crystal & space group & system & theory & remark & result \\
\hline
Hf5B6 & Cmmm & - & DFT (r2SCAN) & - & energy of formation -0.87 eV per atom \\
LiFeGe2O6 & C2/c & - & r2SCAN+U & - & density 4.43 g/cm³; energy above competing phases 16 meV/atom \\
FeMgCa3NaSi4O14 & P1, #1 & - & DFT (r2SCAN) & the magnetic order is undecided & net moment 0.21 μB per atom \\
NbIBr2Cl & C2/m, #12 & - & TASK & - & calculated excess of the least direct gap over the band gap in TASK 0.03 eV \\
AgPtK & Imma, #74 & - & r2SCAN+rVV10 & - & shear modulus 36 GPa; Young's modulus 95 GPa \\
Ca3PbSe4 & Pmmm & - & Boltzmann equation in r2SCAN & - & share of the lattice thermal conductivity that is tunnelling between modes at 300 K by the Boltzmann equation in r2SCAN 4.40 %; ratio of the best direction's lattice thermal conductivity to the worst's at 300 K by the Boltzmann equation in r2SCAN 1.47; lattice thermal conductivity in r2SCAN at 300 K in the worst direction 3.22 W/(m K); mean width of the phonons, as a share of their frequency, at 300 K by the Boltzmann equation in r2SCAN 1.85 %; mean lattice thermal conductivity at 300 K by the Boltzmann equation in r2SCAN 3.91 W/(m K) \\
CuHf2Si4(150) & Cmcm, #63 & - & r2SCAN+rVV10 & - & surface energy 2.10 J/m² \\
GaAg2BTe4 & I-4, #82 & - & DFT (r2SCAN) & - & lattice thermal conductivity in its best direction at 300 K by the Boltzmann equation in r2SCAN 1.24 W/(m K) \\
ThK4O4 & P-1, #2 & - & hybrid DFT (HSE06) & - & calculated band gap 3.15 eV \\
Cu3Ir & R-3m, #166 & - & DFT (r2SCAN) & - & energy of formation 0.05 eV per atom \\
Ta2ZrN & P4/nmm, #129 & - & the bands' velocities (r2SCAN, with PBEsol's spin-orbit correction) & - & plasma energy in r2SCAN, with any correction for spin-orbit coupling 4.22 eV \\
AgV2O6 & P-1 & - & DFT (r2SCAN) & - & net moment 0.00 μB per atom \\
In3Rh2Ti3(11-21) & P-62m, #189 & - & DFT (r2SCAN) & - & surface energy 1.47 J/m² \\
GaZn7Ca2 & Amm2, #38 & - & DFT (r2SCAN) & - & net moment 0.00 μB per atom \\
U2Co3Si & P63/mmc & (21-30) surface & DFT (r2SCAN) & - & work function 3.62 eV \\
BeZnSe2 & I-42d, #122 & - & Boltzmann equation in r2SCAN & - & share of the lattice thermal conductivity that is tunnelling between modes at 300 K by the Boltzmann equation in r2SCAN 0.98 %; ratio of the best direction's lattice thermal conductivity to the worst's at 300 K by the Boltzmann equation in r2SCAN 1.02; lattice thermal conductivity in r2SCAN at 300 K in the worst direction 17.7 W/(m K); mean width of the phonons, as a share of their frequency, at 300 K by the Boltzmann equation in r2SCAN 0.55 %; mean lattice thermal conductivity at 300 K by the Boltzmann equation in r2SCAN 17.85 W/(m K) \\
IrMn5 & Cmmm, #65 & - & r2SCAN, for the best-conducting or the mean polarisation & above a zero of ε1 at 0.70 eV that is too damped to count & energy of the lowest plasmon for the best-conducting or the mean polarisation 12.80 eV \\
Re2V13(11-2) & P-1, #2 & - & DFT (r2SCAN) & - & work function 4.71 eV \\
NbTlTeO6 & Ima2, #46 & - & DFT (r2SCAN) & - & bulk modulus 107 GPa \\
TiV2C2 & R-3m & spin-orbit: if heavy & DFT (r2SCAN) & - & phonon-limited resistivity at 300 K along the best direction in r2SCAN, with any correction for spin-orbit coupling 16.70 μΩ cm; ratio of the highest to the lowest resistivity by direction in r2SCAN, with any correction for spin-orbit coupling 1.19; phonon-limited resistivity at 77 K by Ziman's formula in r2SCAN, with any correction for spin-orbit coupling 1.05 μΩ cm; rise of the phonon-limited resistivity with temperature at 300 K 0.483 % per K; Drude lifetime of the electrons at 300 K in r2SCAN, with any correction for spin-orbit coupling 25.9 fs; plasma energy in r2SCAN, with any correction for spin-orbit coupling 3.27 eV \\
PoO2(110) & Fm-3m, #225 & - & r2SCAN+rVV10 & - & ionization potential 5.13 eV \\
Hf3C2O & C2/m, #12 & - & DFT (r2SCAN) & - & shear modulus 164 GPa; Young's modulus 399 GPa \\
AlZnAsS & R3m, #160 & temperature: 300 & Boltzmann equation in the hybrid HSE06 & - & mean lattice thermal conductivity at 300 K by the Boltzmann equation in HSE06 17.92 W/(m K); lattice thermal conductivity in its worst direction at 300 K by the Boltzmann equation in HSE06 17.86 W/(m K); ratio of the best direction's lattice thermal conductivity to the worst's at 300 K by the Boltzmann equation in HSE06 1.00; mean width of the phonons, as a share of their frequency, at 300 K by the Boltzmann equation in HSE06 1.00 %; share of the lattice thermal conductivity that is tunnelling between modes at 300 K by the Boltzmann equation in HSE06 1.00 % \\
ZrFe3Si2 & Pmmn & - & DFT (r2SCAN) & - & shear modulus 72 GPa; Young's modulus 186 GPa \\